crystal, space group, method, result
AgRu2Y4, "R-3m, #166", r²SCAN, calculated bandgap energy 0.0 eV
B2 CeTe, -, r2SCAN+rVV10, volume magnetization μ0M 0.37 T; Fermi-level spin polarization 66 %